Simulation summary

inward diffusion of N at the Rh(111) surface, the most weakly bound atom of an adsorbed layer of 5.3 N atoms/nm² (3 per cell), with the others left on the surface, from its most stable site on the surface to that up to 2.15 Å deep by BEEF-vdW + harmonic transition-state theory on rescaled rev-vdW-DF2 geometries and vibrations (remark: not checked against measurements) → base-10 logarithm of the rate constant in s⁻¹ at 200 °C -6.4, base-10 logarithm of the rate constant in s⁻¹ at 300 °C -3.0, base-10 logarithm of the rate constant in s⁻¹ at 400 °C -0.6